Calculated properties

Compound, Symmetry, Case, Functional, Remark, Result
double perovskite Sr2SmSbO6, -, "zirconium at the samarium position, in the growth that favours it most", r2SCAN with HSE06 band edges, -, defect formation energy at the valence band maximum (q = +1) -2.94 eV; defect formation energy at the valence band maximum (q = -1) 6.23 eV
O6 Si2 W1, "C2/c, monoclinic", "(11-1) slab, outermost layer O, subsurface Si, from the bulk band edges", r2SCAN+U, -, IP 6.98 eV
Ir1 O12 Sc6, "R-3, rhombohedral", "(11-20) slab, outermost layer Sc, subsurface O", r2SCAN, -, filled surface-state level above Ev 0.18 eV; mean of the two principal surface stresses (tension positive) 0.4 N/m
Cu1 Ti1 W1, "P4/nmm, tetragonal", "(001) slab, outermost layer Ti, subsurface W", r2SCAN, -, work function 3.44 eV
P3 Sr1, "C2/m, monoclinic", "neutral phosphorus vacancy, site 8j at 0.14 0.25 0.82, P-rich", r2SCAN, -, unrelaxed defect formation energy 1.72 eV; ΔM_tot 0.0 μ_B
Mo1 Se6 W2, "P-6m2, hexagonal", tungsten vacancy, r2SCAN+rVV10 with HSE06 band edges, -, ZPL position for electron capture by a center of charge 0 0.88 eV; Franck-Condon shift dFC for capture of an electron by a center of charge 0 0.06 eV; PL peak position for radiative electron capture by the 0 charge state 0.82 eV; full width at half maximum of the emission band at 300 K for electron capture at charge 0 0.13 eV
Cd1 P1 Sb1 Sn1, "Cc, monoclinic", tin-on-cadmium antisite, r2SCAN+rVV10 with HSE06 band edges, further charges may be stable, number of unpaired spins in charge state +2 0.00; number of unpaired spins in charge state +1 1
Au3 Ge1 Sr1, "P4/nmm, tetragonal", "(100) slab, outermost layer half a layer of Au, subsurface SrAuGe", r2SCAN, -, mean of the two principal surface stresses (tension positive) 0.7 N/m
monoclinic HfO2, -, pair made of carbon at the oxygen position and sulfur at the oxygen position, r2SCAN, a level of C_O–S_O may be missing, (+2/+1) charge transition level above the VBM 1.70 eV; (+1/0) charge transition level above the VBM 2.38 eV; (0/−2) charge transition level above the VBM 3.02 eV
Bi2O3, P21/c, interstitial H, HSE06, -, (+1/−1) charge transition level above the VBM 2.59 eV; (+1/−1) charge transition level below the CBM 0.74 eV
SrCa2Cu2, Cmc21, -, r2SCAN+rVV10, -, bulk interlayer spacing 11.21 Å; shortest distance between atoms in adjacent layers 4.06 Å
P1 V1 Zr1, "Pnma, orthorhombic", "(210) slab, outermost layer P, subsurface Zr", r2SCAN, -, work function 3.93 eV
monoclinic HfMo2O8, "C2/c, monoclinic", "oxygen vacancy, site 8f at 0.13 0.46 0.66", r2SCAN with HSE06 band edges, further charges may be stable, number of unpaired spins in charge state +2 0.00; number of unpaired spins in charge state +1 1
Bi1 Mg2 O6 P1, "Pnma, orthorhombic", "oxygen interstitial, in the growth that favours it most", r2SCAN with HSE06 band edges, further charges may be stable, midgap formation energy 2.85 eV
Be1 Cd3 Te4, "I-42m, tetragonal", "(110) slab, outermost layer CdBeTe2, subsurface Te, from the bulk band edges", HSE06, -, electron affinity χ 3.70 eV
3R-MoSe2, R3m, Se on Mo's site, r2SCAN+rVV10 with HSE06 band edges, -, (+1/0) charge transition level above the VBM 0.03 eV; (+1/0) charge transition level below the CBM 1.38 eV; (0/−1) charge transition level above the VBM 0.65 eV; (0/−1) charge transition level below the CBM 0.76 eV; (−1/−2) charge transition level above the VBM 1.17 eV; (−1/−2) charge transition level below the CBM 0.24 eV
InGaZnO4, P2/m, "Hf on In's site next to a vacancy of In, an ordered alloy", HSE06, Hf_In–v_In can rearrange into a lower defect, "Eb (Fermi energy at mid-gap, energy cost of separating the pair) 1.38 eV; Eb (Fermi energy at the conduction band edge, energy cost of separating the pair) 1.38 eV"
Cu2InAlTe4, I-42m, "Ni on Cu's site, in the growth that favours it most", r2SCAN+rVV10 with HSE06 band edges, further charges may be stable, midgap formation energy 0.70 eV
Ag3 Cu3 P2 S8, "P1, triclinic", "(011) slab, outermost layer Ag, subsurface S and CuS, from the bulk band edges", HSE06, -, IP 5.80 eV
orthorhombic NaBF4, -, "(010) slab, outermost layer 2 F, subsurface NaB", r2SCAN, -, surface energy γ 0.17 J m-2
Gd2ZrO5, Cmcm, "(110) surface, ending in 2 O over O, from the bulk band edges", r2SCAN, -, electron affinity χ 1.55 eV
B12 Sc1, "Fm-3m, cubic", isolated Te solute atom, r2SCAN, it replaces Sc; with a chemical potential of -2.95 eV for the replaced atom, E_sol relative to the pure solute element 5.50 eV
α-GaN, -, pair made of beryllium at the gallium position and fluorine at the nitrogen position, HSE06, shallow levels aren't counted, highest stable charge state 1 e; min. stable charge state -1 e
Au1 O1 Rb1, "I4/mmm, tetragonal", "(001) slab, outermost layer Au1 O1 Rb1, subsurface Au1 O1 Rb1, from the bulk band edges", HSE06, -, electron affinity χ 1.89 eV
cubic SrTiO3, Pm-3m, Nb on Ti's site, DD-RSH-CAM, "The perfect crystal gains by a distortion that a defect or a carrier set off in another calculation, so it is probably unstable at 0 K, and these numbers are for the undistorted form", ZPL energy for hole capture by the 0 charge state 4.07 eV; Franck-Condon shift dFC for capture of a hole by a center of charge 0 0.74 eV; mean energy of the phonons coupled to hole capture by a centre of charge 0 99 meV; lower-bound Huang-Rhys factor for capture of a hole by the defect with charge 0 7.5; classical hole capture barrier (q = 0) 3.73 eV; PL peak position for radiative hole capture by the 0 charge state 3.32 eV
C1 N7 Ti8, "Fm-3m, cubic", isolated Sn solute atom, r2SCAN, it replaces Ti, solution energy at the solubility limit 4.59 eV; volume change 6.5 Å³ per solute atom
N3 Sc2 Zr1, "Immm, orthorhombic", "(011) slab, outermost layer N, subsurface Zr and, on the other side, outermost layer Sc, subsurface N and Sc", r2SCAN, -, surface energy γ̄ (mean of top and bottom surfaces) 2.69 J m-2; directionally averaged mean tensile surface stress f -0.5 N/m
Ag2InBS4, I-4, "(110) surface, ending in S over AgIn, from the bulk band edges", HSE06, -, IP 6.24 eV
Cs2Na3TlO4, P21/c, "(100) surface, ending in Na over Na and 2 Cs, from the bulk band edges", HSE06, -, IP 3.98 eV
MgCd2S3, Imm2, "S vacancy, site 4d at 0 0.16 0.24, in the growth that favours it most", r2SCAN with HSE06 band edges, -, midgap formation energy 1.47 eV
face-centered cubic Pb, -, "(100) slab, outermost layer Pb, subsurface Pb", r2SCAN, -, "shift of the outer Pb atoms toward the vacuum, relative to the slab midplane -0.11 Å"
hexagonal BN, -, "iron at the boron position, in the growth that favours it most", r2SCAN+rVV10 with HSE06 band edges, -, defect formation energy at the valence band maximum (q = +2) 3.07 eV; defect formation energy at the valence band maximum (q = +1) 2.98 eV; defect formation energy at the valence band maximum (q = 0) 4.22 eV; defect formation energy at the valence band maximum (q = -1) 7.95 eV; defect formation energy at the valence band maximum (q = -2) 12.88 eV